Calculated properties

Formula, Symmetry, System, Theory, Remark, Result
Hg3S2Te, Cc, "(010) surface, 6.5 Å film", HSEsol, -, electron affinity (EA) 4.21 eV
PtSe₆Sn₂, P-31m, -, HISS, -, computed largest energy gap near the Fermi level 1.734 eV; computed energy of the lowest unoccupied state relative to the highest occupied state 1.734 eV
O₆RuTi₂V, R3, "neutral Ti-on-Ru antisite, 40-atom host supercell, chemical potentials taken from the elemental phases", r2SCAN meta-GGA, -, E_f -5.20 eV
CsSr2Nb3O10, P4/mmm, "neutral O vacancy (5-fold site), 32-atom cell", CAM-B3LYP, "doubtful: the run may have ended in a false, metastable or unconverged electronic or spin state", computed energy of the lowest unoccupied state relative to the highest occupied state 0.000 eV
Cd₆MgSe₆Te, R3m, "neutral Mg-on-Cd antisite (site 5 of 6), 42 atoms per supercell", TM, -, computed largest energy gap near the Fermi level 0.797 eV; computed energy of the lowest unoccupied state relative to the highest occupied state 0.797 eV
BaAg3Sn, I4mm, -, r2SCAN+rVV10+SOC, doubtful: it includes the strain energy of another functional's geometry, enthalpy of formation -0.28 eV per atom
PdNi4Cu4, I4/mmm, "(100) surface, 7.6 Å film", HISS, -, density of states N(E) averaged over approximately EF ± 0.2 eV 0.262 states/eV per atom; spin polarization near EF -3.68 %; maximum local spin moment 1.059 Bohr magnetons
Mg₂Ni₃P(10-10) slab, P6₃/mmc, 8.5 Å thick film, GGA-PBEsol, -, surface energy γ 1.68 J m-2
AgCd₂GaO₄, Aem2, -, r2SCAN meta-GGA, -, unit-cell parameter a 6.896 Å; lattice constant b 6.855 Å; length of lattice vector c 10.17 Å; ρ 6.443 g/cc; average nearest-neighbor distance ⟨dNN⟩ 1.994 Å; mean separation ⟨d⟩ between silver and its 4 closest neighbors 2.337 Å
beta-Al₉Mn₃Si, -, -, DFT-LDA, doubtful: it includes the strain energy of another functional's geometry, enthalpy of formation -0.29 eV per atom
Al₃Co₃Ti₂, P4mm, "Zn at the Al position (12-fold site), 1 out of 12", r2SCAN meta-GGA, -, density of states N(E) averaged over approximately EF ± 0.4 eV 0.582 states/eV per atom
As₄CdGeIn₂(1 0 0) slab, I-42m, 9.0 Å thick film, r2SCAN meta-GGA, -, ionization potential (IP) 5.14 eV
Cu3AsS4, P-43m, "N substituting for S, 1 in 16", r2SCAN meta-GGA, -, ΔE_sub 1.87 eV
LaRh6Ge3As, P-6m2, "Pb substituting for Ge, 1 in 9", r2SCAN meta-GGA, -, unit-cell parameter a 7.209 Å; length of lattice vector c 3.924 Å; mean dopant-site bond length (CN = 6) 2.687 Å; atomic volume change ΔΩ/Ω0 2.051 %
A15 AlNb₃, Pm-3n, "Ni at the Al position, 1 out of 8", OFR2, -, density of states N(E) averaged over approximately EF ± 0.4 eV 1.227 states/eV per atom
FePd₂Zn, -, "(110)-oriented film, approx. thickness 8 Å, Ga instead of the outermost Zn", HSE06 hybrid DFT, -, computed band gap Eg 0.00 eV